Calculated properties

Calculations on Sr4ZnIn in P4/mmm with SG4 yield an E_f of -0.19 eV per atom.
Calculations on Si2Te3S in C2 with DFT-LDA yield a volume per atom of 28.3 Å³ per atom.
Calculations on FrTlIBr in P2/m, #10 with B3PW91 yield a theoretical band gap of 4.20 eV.
With HSE06 hybrid DFT, we obtain for ordered W₀.₅Mo₀.₅Pt in Pmmm, #47 a minimum optical phonon frequency ω_min at the Γ point (imaginary modes negative) of 98.24 cm⁻¹.
Calculations on TeSe₂ in C2, #5 with r²SCAN+rVV10 yield a volume per atom of 28.8 Å³ per atom.
With PET-MAD-S 1.6 (machine-learned potential), we obtain for A15 V₃Sn (-1.5% strain along the [110] axis, no transverse cell relaxation) a strain energy of 2.520 meV per atom and a uniaxial stress σ (positive in tension) of -3.632 GPa.
Calculations on BaSrCaWO₆ in F4̄3m, #216 with PET-OMAD-S+D3(BJ) (machine-learned potential) yield a volume per atom of 14.0 Å³ per atom.
With rev-vdW-DF2, we obtain for MgGa₂Te₂Se₂ in C2, #5 (remark: doubtful: it includes the strain energy of another functional's geometry) an E_f of -0.61 eV per atom.